First-principles data

## LaPdAlSi2 (I-4m2)
r2SCAN results
resistivity times mean free path along worst axis: 38.9 ×10⁻¹⁶ Ω m²

## Mn2CrTe6 (P-31m)
r2SCAN+rVV10 results
resistivity times mean free path along worst axis: 60.2 ×10⁻¹⁶ Ω m²

## Y6CN2S3 (C2/m)
r2SCAN results
resistivity times mean free path along worst axis: 25.7 ×10⁻¹⁶ Ω m²

## Pd5Sr (P6/mmm)
r2SCAN results
resistivity times mean free path along worst axis: 13.3 ×10⁻¹⁶ Ω m²

## AuVNb (P-1)
r2SCAN results
resistivity times mean free path along worst axis: 22.7 ×10⁻¹⁶ Ω m²

## Pt5NiSc6 (Cmmm)
r2SCAN results
resistivity times mean free path along worst axis: 9.13 ×10⁻¹⁶ Ω m²

## NiBa2 (C2/m)
r2SCAN+rVV10 results
resistivity times mean free path along worst axis: 81.2 ×10⁻¹⁶ Ω m²

## Ti11Sb5 (I422)
r2SCAN results
resistivity times mean free path along worst axis: 36.6 ×10⁻¹⁶ Ω m²

## Al6ZnAg (Amm2)
r2SCAN results
resistivity times mean free path along worst axis: 8.29 ×10⁻¹⁶ Ω m²

## InTa3C (Cmcm)
r2SCAN results
resistivity times mean free path along worst axis: 24.2 ×10⁻¹⁶ Ω m²

## ZnPdIr2Sc4 (R-3m)
r2SCAN results
resistivity times mean free path along worst axis: 13.8 ×10⁻¹⁶ Ω m²

## Ag3TeS4 (Pmn21)
r2SCAN+rVV10 results
resistivity times mean free path along worst axis: 335 ×10⁻¹⁶ Ω m²